First-principles data

Compound; Space group; System; Method; Remark; Result
rhombohedral Ba4CaTiNb2O12; R-3m; gap: G0W0, wavelength: 193, period: 100, width: 30, height: 150; Meep, on r2SCAN with the gap of G₀W₀@r2SCAN; -; "wire-grid extinction ratio at 193 nm 35.4 dB; wire-grid transmittance at 193 nm 23 %"
rhombohedral PbBiAsS; R3m; -; rev-vdW-DF2; -; formation energy -0.3 eV/atom
hexagonal Sc2TeS; P6_3/mmc; spin-orbit: if heavy; the bands' velocities (r2SCAN, with PBEsol's spin-orbit correction); -; plasma energy in r2SCAN, with any correction for spin-orbit coupling 2.09 eV
cubic Y3ScO6; Ia-3; temperature: 300, mass of: Sc, mass: 88.9; Boltzmann equation in the hybrid HSE06, with Sc's mass set to 88.9; -; "mean lattice thermal conductivity at 300 K by the Boltzmann equation in HSE06, with one element's mass changed 8.35 W/(m K); lattice thermal conductivity in its best direction at 300 K by the Boltzmann equation in HSE06, with one element's mass changed 8.35 W/(m K); lattice thermal conductivity in its worst direction at 300 K by the Boltzmann equation in HSE06, with one element's mass changed 8.35 W/(m K); ratio of the best direction's lattice thermal conductivity to the worst's at 300 K by the Boltzmann equation in HSE06, with one element's mass changed 1.00; mean lattice thermal conductivity with one isotope of each element at 300 K by the Boltzmann equation in HSE06, with one element's mass changed 8.36 W/(m K); mean width of the phonons, as a share of their frequency, at 300 K by the Boltzmann equation in HSE06, with one element's mass changed 1.90 %"
alpha-ZrSi; Pnma; spin-orbit: if heavy; r2SCAN; -; "phonon-limited resistivity at 300 K along the best direction 19.03 μΩ cm; ratio of the highest to the lowest resistivity by direction 1.07; phonon-limited resistivity at 77 K by Ziman's formula in r2SCAN, with any correction for spin-orbit coupling 1.94 μΩ cm; rise of the phonon-limited resistivity with temperature at 300 K in r2SCAN, with any correction for spin-orbit coupling 0.402 % per K; Drude lifetime of the electrons at 300 K in r2SCAN, with any correction for spin-orbit coupling 30.6 fs; plasma energy in r2SCAN, with any correction for spin-orbit coupling 2.85 eV"
rhombohedral Ti2WB2C2; R-3m; -; r2SCAN; -; bulk modulus 288 GPa
rhombohedral Ag3Cd3Ga11Te20; R3; -; r2SCAN+rVV10; -; "density 5.89 g/cm³; energy above competing phases 23 meV/atom; cohesive energy 2.99 eV/atom"
tetragonal La3BiThO4Te; P4/nmm; temperature: 300; Boltzmann equation in r2SCAN; -; "mean lattice thermal conductivity at 300 K by the Boltzmann equation in r2SCAN 5.79 W/(m K); lattice thermal conductivity in r2SCAN at 300 K in the worst direction 1.92 W/(m K); ratio of the lattice thermal conductivity in r2SCAN at 300 K in the best direction to that in the worst 4; mean width of the phonons, as a share of their frequency, in r2SCAN at 300 K 1.7 %; share of the lattice thermal conductivity that is tunnelling between modes at 300 K by the Boltzmann equation in r2SCAN 3.73 %"
orthorhombic IrGe2; Cmce; -; r2SCAN+rVV10; -; magnetic moment 0.0 μB/atom
rhombohedral La9Al5S21; R3; -; r2SCAN; -; volume 24 Å³/atom
tetragonal Nb2Fe2SnTe (201) surface; P-4m2; without spin polarization; r2SCAN+rVV10; may be polar; surface energy 2.4 J/m2
hexagonal Li2PdSi (0001) surface; P6_3/mmc; -; r2SCAN; -; surface energy 0.2 J/m2
trigonal MnNi2Al3; P-3m1; -; r2SCAN; -; "density 5.55 g/cm³; energy above competing phases 59 meV/atom; cohesive energy 4.38 eV/atom; states at Fermi level 0.35 per eV per atom"
orthorhombic Ir4Ga5P; Pna2_1; -; PBEsol; -; "density 12.72 g/cm³; energy above competing phases 51 meV/atom; states at Fermi level 0.08 per eV per atom"
Cd2ZnBe7Te10; P1; -; r2SCAN+rVV10; -; volume 25 Å³/atom
α-cesium monoantimonide (001) surface; -; -; r2SCAN; -; surface energy 0.1 J/m2